DFT results

1. Ga2AlPAs2 (P3m1), neutral Ga vacancy (site 1 of 4), 48-atom cell: PBEsol+SOC (remark: doubtful) net μ_spin per cell 0.976 Bohr magnetons
2. zinc-blende aluminum arsenide (F-43m, #216), Li_Al, 1 in 16: LDA (remark: doubtful: the moment doesn't fit the electron count, so bands are partly filled on this k-mesh) net μ_spin per cell 0.886 Bohr magnetons, maximum site-projected spin moment 0.062 Bohr magnetons
3. K5PdO2I (P4/mmm, #123), neutral v_I, 36-atom cell: PBEsol net μ_spin per cell 1 Bohr magnetons, maximum site-projected spin moment 0.011 Bohr magnetons
4. tetragonal potassium manganese fluoride (I4/mcm, #140), Ga_Mn, 1 in 8: PBEsol net μ_spin per cell 4 Bohr magnetons, maximum site-projected spin moment 4.269 Bohr magnetons
5. NaAuS (P63/mmc), neutral S vacancy, 24-atom cell: r2SCAN (remark: doubtful) net μ_spin per cell 0.194 Bohr magnetons, maximum site-projected spin moment 0.024 Bohr magnetons
6. NaCaClBr2 (Cmcm, #63), neutral Na_Ca, 30-atom cell: r²SCAN+D4 net μ_spin per cell 1 Bohr magnetons, maximum site-projected spin moment 0.135 Bohr magnetons
7. FrTl2Cl3 (I4/mmm, #139), neutral v_Cl (next to 1 Fr and 5 Tl), 30-atom cell: SOGGA net μ_spin per cell 0.999 Bohr magnetons, maximum site-projected spin moment 0.096 Bohr magnetons
8. La2NiZnO6 (C2/m, #12), neutral v_Zn, 40-atom cell: r2SCAN net μ_spin per cell 2 Bohr magnetons, maximum site-projected spin moment 0.124 Bohr magnetons
9. GaAlN2 (Cm), neutral N vacancy (site 3 of 6), 36-atom cell: PBEsol (remark: doubtful: the moment doesn't fit the electron count, so bands are partly filled on this k-mesh) net μ_spin per cell 0.590 Bohr magnetons, maximum site-projected spin moment 0.088 Bohr magnetons
10. AgZn2AlO4 (I-42m, #121), Pb_Al, 1 in 4: r2SCAN (remark: doubtful: the moment doesn't fit the electron count, so bands are partly filled on this k-mesh) net μ_spin per cell 0.780 Bohr magnetons, maximum site-projected spin moment 0.113 Bohr magnetons
11. Sr3LaFe4O12 (Im-3m, #229), neutral v_O, 40-atom cell: HSEsol (remark: doubtful) net μ_spin per cell 36 Bohr magnetons
12. barium orthotitanate (P2_1/c, #14), Sc_Ba (6-fold site), 1 in 8: PBEsol net μ_spin per cell 1 Bohr magnetons, maximum site-projected spin moment 0.221 Bohr magnetons